DFT results

| formula | space group | method | remark | theoretical energy band gap [eV] | experiment |
|---|---|---|---|---|---|
| α-rhombohedral B | - | HSE06 | - | 2.10 | B (phase not stated): band gap 1.55 eV (298 K) |
| tetragonal CrRuO4 | I41md | HSE06 | - | 0.39 | - |
| trigonal CaMnZnP2 | P3m1 | HSE06 | - | 1.52 | - |
| rhombohedral ordered AlGeTe0.5Se0.5 | R3m | r²SCAN+rVV10 | - | 1.19 | - |
| Mg2NbN3 | Imm2 | DD-r²SCANH with spin-orbit coupling | - | 2.30 | - |
| monoclinic TiSi3 | P21/c | r2SCAN | - | 0.00 | - |
| monoclinic SbO2 | Cc | G0W0 with spin-orbit coupling | - | 4.08 | SbO2 (phase not stated): optical gap 2.95 eV (UV spectroscopy) |
| chalcopyrite ZnGeAs2 | I-42d | HSE06 | - | 1.11 | band gap 1.15 eV |
| NaLi2Mn4N3S | P4mm | r2SCAN | - | 0.00 | - |
| orthorhombic ZnBe2Si3N6 | C222 | DD-RSH-CAM with spin-orbit coupling | - | 5.44 | - |
| hexagonal Y2O3 | P63/mmc | DD-r²SCANH with spin-orbit coupling | - | 6.05 | Y2O3 (cubic, Ia-3): band gap 5.6 eV |
| monoclinic Cs2(H3PO4)(SeO4) | P21/c | GW (G₀W₀@r²SCAN) | - | 8.26 | - |
| rhombohedral Mg7NiMn6O14 | R-3 | r²SCAN+U | - | 2.73 | - |
| tetragonal Sr2NbMoO6 | P4/mbm | HSE06 | - | 0.00 | - |
| SrPb3Se4 | Pm-3m | G0W0 with spin-orbit coupling | - | 0.52 | - |
| rhombohedral CoGa6O | R-3m | r2SCAN | - | 0.00 | - |
| monoclinic W10O3N15 | Cm | HSE06 | - | 0.84 | - |
| orthorhombic MnPtGe | Pnma | r2SCAN | - | 0.00 | - |
| monoclinic FeInIrS5 | C2/m | r²SCAN+rVV10 | - | 0.58 | - |
| rhombohedral AlTi2N3 | R3m | r2SCAN | - | 0.00 | - |
| cubic ordered Mg0.25Zn0.75Se | P-43m | HSE06 | - | 2.64 | - |
| trigonal Sr4TaP | P-3m1 | r2SCAN | - | 0.00 | - |
| trigonal SrSb2Te4 | P-3m1 | r2SCAN | without spin-orbit coupling | 0.29 | - |
| Cd2SnSiP4 | I-4 | HSE06 | - | 1.96 | - |
| orthorhombic ordered Sc0.5Ga0.5N | Pmn21 | r2SCAN | - | 0.42 | - |
| SrCa2LaNiFeNb2O12 | Cc | HSE06 | - | 3.04 | - |
| BiGeS4 | P21212 | r2SCAN | - | 2.00 | - |
| tetragonal Li3FeN2 | I-42d | HSE06 | - | 3.13 | - |
| triclinic Ag2ZnRuO4 | P-1 | r2SCAN | - | 0.32 | - |
| triclinic CaSc2SiSe6 | P-1 | r²SCAN+rVV10 | - | 1.75 | - |
| K2P | R-3m | HSE06 | - | 0.70 | - |
| monoclinic Fe2Ti2O7 | Cm | HSE06 | - | 3.31 | Fe2Ti2O7 (phase not stated): optical gap 2.5 eV |